Calculated properties

| Crystal | Case | Functional | Remark | Force on the projectile [eV/Å] | Distance from the projectile to the nearest Si atom [Å] | Depth of the projectile (below the host's highest atom, negative above it) [Å] | Kinetic energy of the projectile [eV] |
|---|---|---|---|---|---|---|---|
| silicon (100) (clean p(2×2) buckled-dimer starting surface, added chlorine coverage 10.2 nm⁻²) | one impact of a neutral 25 eV Xe atom, normal incidence at 0 K, aimed 0.1 Å off the highest Si, the path missing an Cl 1.0 Å above the top by 1.85 Å and a top-level Si by 0.10 Å, when the force on the projectile is largest | r²SCAN molecular dynamics | one trajectory, not a mean | 20.7 | 2.04 | -1.86 | 9.01 |